Calculated properties

Crystal, Symmetry, Functional, Result
Ca3Cu4Zn4, "Immm, no. 71", r2SCAN meta-GGA, occupation n_3d per Cu atom 9.9; DOS-weighted average of E − E_F over occupied Cu 3d states -3.09 eV; occupation n_3d per Zn atom 10; DOS-weighted average of E − E_F over occupied Zn 3d states -7.42 eV
InSnF3, Cm, r²SCAN+rVV10, elastic modulus c44 11.3 GPa; elastic modulus c55 14.6 GPa; elastic modulus c66 6.9 GPa; elastic modulus c15 2.4 GPa; elastic modulus c25 -19.4 GPa; elastic modulus c35 -1.9 GPa
Ni9InAl2, "P4/mmm, no. 123", r2SCAN meta-GGA, Al magnetic moment -0.03 Bohr magnetons
Zn3(PO4)2·4H2O, "P-1, no. 2", r2SCAN meta-GGA, m_e* at 21° from [1−10] 0.44 m₀; electron effective mass at 23° from the normal to the bc plane 0.46 m₀; electron effective mass at 7° from the c axis 0.50 m₀